When TaNb4Te2S2 (Cm) is calculated with DFT (r2SCAN), the volume per atom is 19.1 Å³ per atom.